Simulation summary

the Cr2PAs(100) surface (No. 31) (slab thickness = 4.7 Å) was studied in DFT (PBEsol) (remark: doubtful), where its mean nearest-neighbour distance equals 2.209 angstrom, its slab thickness between the outermost nuclei equals 3.475 angstrom and its shortest nearest-neighbor distance equals 2.074 angstrom.
Within DFT (PBE), the GaAl3N3P(11-20) surface (No. 156) (slab thickness = 6.6 Å) is found to have a mean nearest-neighbour distance of 1.908 angstrom, a slab thickness between the outermost nuclei of 6.449 angstrom and a shortest nearest-neighbor distance of 1.791 angstrom.
The (110) surface of TiWSi4 (F222) (4.0 Å film) was studied in DFT (PBEsol), where its mean nearest-neighbour distance equals 2.547 angstrom, its slab thickness between the outermost nuclei equals 2.338 angstrom and its shortest nearest-neighbor distance equals 2.499 angstrom.
Within r2SCAN meta-GGA, the V3S4(0001) surface (No. 176) (slab thickness = 4.8 Å) is found to have a mean nearest-neighbour distance of 2.260 angstrom, a slab thickness between the outermost nuclei of 3.978 angstrom and a shortest nearest-neighbor distance of 2.174 angstrom.
Within DFT (PBE), the LaRu2Si2(101) surface (No. 139) (slab thickness = 3.9 Å) is found to have a mean nearest-neighbour distance of 2.474 angstrom, a slab thickness between the outermost nuclei of 2.942 angstrom and a shortest nearest-neighbor distance of 2.314 angstrom.
The (10-10) surface of ZrTiN2 (R-3m) (5.4 Å film) was studied in DFT (PBE), where its mean nearest-neighbour distance equals 1.997 angstrom, its slab thickness between the outermost nuclei equals 4.245 angstrom and its shortest nearest-neighbor distance equals 1.920 angstrom.
Within DFT (PBEsol), the Mn2AlB2 MAB phase(100) surface (No. 65) (slab thickness = 7.2 Å) is found to have a mean nearest-neighbour distance of 1.997 angstrom, a slab thickness between the outermost nuclei of 5.853 angstrom and a shortest nearest-neighbor distance of 1.748 angstrom.
Within PBE+D3(BJ), a two-dimensional crystal of Zr2SSe2Te (No. 6) (2-layer slab) is found to have a mean nearest-neighbour distance of 2.648 angstrom, an out-of-plane distance between the outermost atoms of 9.791 angstrom and an average layer-to-layer distance of 6.265 angstrom.
Within rVV10, a two-dimensional crystal of orthorhombic SnSe (No. 62) (1 monolayer) is found to have a mean nearest-neighbour distance of 2.756 angstrom, an out-of-plane distance between the outermost atoms of 2.826 angstrom, a lattice parameter a of 4.318 angstrom and a unit-cell parameter b of 4.439 angstrom.
the Fe(111) surface (No. 225) (slab thickness = 9.8 Å) was studied in DFT (PBEsol) (remark: doubtful), where its mean nearest-neighbour distance equals 2.349 angstrom, its slab thickness between the outermost nuclei equals 7.723 angstrom and its shortest nearest-neighbor distance equals 2.335 angstrom.
Within DFT (PBEsol), the IrCo2Al(010) surface (No. 71) (slab thickness = 4.1 Å) is found to have a mean nearest-neighbour distance of 2.418 angstrom, a slab thickness between the outermost nuclei of 2.686 angstrom and a shortest nearest-neighbor distance of 2.324 angstrom.
The (001) surface of Pd (Fm-3m) (11.6 Å film) was studied in DFT (PBEsol), where its mean nearest-neighbour distance equals 2.723 angstrom, its slab thickness between the outermost nuclei equals 9.606 angstrom and its shortest nearest-neighbor distance equals 2.718 angstrom.